DFT results

Formula & Space group & Case & lab value & Theory & Remark & Result \\
\hline
Sn3C2Ge & P3m1 & - & - & DFT-r2SCAN & - & calculated band gap 0.0 eV \\
Al2Cu(110) surface & Immm & 4.5 Å film & - & DFT-PBE & - & surface energy 0.8 J/m2 \\
yttrium orthoniobate & P21 & - & YNbO4 (β-fergusonite, C2/c): density 5.57 g/cm³ (calculated from cell) & DFT-PBEsol & - & lattice constant a 5.155 Å; lattice constant b 5.167 Å; lattice constant c 5.328 Å; density 5.809 g/cm³; mean distance to the nearest neighbour 2.007 Å; β of the conventional cell 98.06 ° \\
CaZn2Sb2 & P-3m1 & - & - & AM05 & - & density of states within about 0.4 eV of the Fermi level 0.040 states/eV per atom \\
AgLiS(100) surface & Cmcm & 4.5 Å film & - & PBE+D3(BJ) & doubtful: it includes the strain energy of another functional's geometry & surface energy 0.6 J/m2 \\
In2SbAs & P-4m2 & - & - & DFT-PBEsol & - & energy of mixing from InSb and InAs in the F-43m structure 21.06 meV/atom \\
face-centered cubic technetium(001) surface & - & 9.7 Å film & - & PET-OMAD-S (machine-learned potential) & - & surface energy 3.3 J/m2 \\
BeZn3S4 & R3m & Zn_Be^{0} defect, 32-atom cell & - & HSE06@PBE & - & calculated widest gap near the Fermi level 3.757 eV; calculated gap between filled and empty levels 3.757 eV \\
CuCrBr4 & P2/m & - & - & optB88-vdW & - & density of states within about 0.2 eV of the Fermi level 0.548 states/eV per atom; spin polarisation near the Fermi level 87.79 %; largest spin moment on one atom 3.082 μB \\
AuCuSn2 & Imm2 & - & - & DFT-PBEsol & - & formation energy -0.1 eV/atom \\
CsRbMg2Br3I3 & P-6m2 & - & - & DFT-PBEsol & - & mean electronic relative permittivity 3.412; long-wavelength refractive index (mean over directions) 1.847; birefringence (extraordinary less ordinary index) -0.008 \\
RuNiSi4(101) surface & P4/mmm & 9.6 Å film & - & DFT-PBE & - & work function 5.0 eV \\
hexagonal ReB2 & P63/mmc & neutral B-on-Re antisite, 54-atom cell, Re-rich & - & DFT-PBEsol & - & formation energy 6.5 eV \\
rock-salt PbSe & Fm-3m & (001) surface, 12.4 Å film & - & DFT-PBE & - & surface energy 0.2 J/m2 \\
ZrTiO4 & Pmma & (100) surface, 9.7 Å film & - & DFT-PBE & - & ionization potential 6.5 eV \\
SrCaPCl(110) surface & P4/mmm & 12.1 Å film & - & DFT-PBEsol & - & electron affinity 2.8 eV \\
Nb3W(110) surface & Fm-3m & 6.9 Å film & - & DFT-PBE & - & density of states within about 0.2 eV of the Fermi level 1.149 states/eV per atom \\
TaNbN2 & Imm2 & V_Nb^{0} defect, 32-atom cell, from the pure elements & - & SevenNet-l3i5 (machine-learned potential) & - & formation energy 3.2 eV \\
δ′-niobium(III) nitride(10-10) surface & P63/mmc & 7.7 Å film & NbN (phase not stated): work function 3.92 eV & DFT-PBEsol & - & work function 3.7 eV \\
ZrTi2N3 & P-3m1 & Zr_Ti^{0} defect, 24-atom cell & - & DFT-PBEsol & - & density of states within about 0.4 eV of the Fermi level 0.369 states/eV per atom \\
GeSb2Se4 & R3m & Cl_Se defect (next to 3 Sb), 1 in 16 & - & rev-vdW-DF2 & - & lattice constant a 4.012 Å; lattice constant c 39.39 Å; mean distance from the doped site to its 3 nearest neighbours 2.881 Å; change in volume per atom 0.698 % \\
RuIr(11-20) surface & P-6m2 & 9.6 Å film & - & DFT (LDA) & doubtful: it includes the strain energy of another functional's geometry & surface energy 3.9 J/m2 \\
MoFe2B4 & Immm & - & - & DFT-r2SCAN & - & magnetic moment 0.3 μB/atom \\
PtGe2 & Pnnm & (010) surface, 15.5 Å film & - & DFT-PBEsol & - & work function 4.6 eV \\
InAl2N3 & P3m1 & V_N^{0} defect (site 3 of 6), 48-atom cell & - & DFT-HSE06 & - & calculated widest gap near the Fermi level 1.891 eV; calculated gap between filled and empty levels 0.000 eV \\
In3As2Sb & I-4m2 & - & - & optB88-vdW & - & calculated gap between filled and empty levels 0.000 eV \\
Cd2Zn2SSe3 & Pm & - & - & DFT-PBEsol & - & hole mass (harmonic mean over directions) 0.236 m_e; shear modulus (Hill average) 20.63 GPa; Young's modulus (Hill average) 55.51 GPa; highest zone-centre vibration of the computed cell 297.9 cm⁻¹; Poisson's ratio (Hill average) 0.345; longitudinal speed of sound in a polycrystal 4.052 km/s \\
ZrNb3C4 & R-3m & - & - & PET-OMAD-S (machine-learned potential) & - & formation energy -0.7 eV/atom \\
lithium aluminum disulfide & R3m & Mg_Al defect, 1 in 7 & - & PET-OMat-S (machine-learned potential) & - & substitution energy 0.2 eV \\
Be5Hf & P6/mmm & - & - & PET-OMAD-S (machine-learned potential) & - & elastic constant C44 149.5 GPa; Poisson's ratio (Hill average) 0.160; longitudinal speed of sound in a polycrystal 6.451 km/s; transverse speed of sound in a polycrystal 4.105 km/s; elastic Debye temperature 622.5 K \\
Ga3AsSb2 & P3m1 & (11-20) surface, 4.2 Å film & - & DFT-PBEsol & - & ionization potential 5.0 eV \\
Ga2PAs & C2/m & - & - & DFT-PBEsol & - & volume 22 Å³/atom \\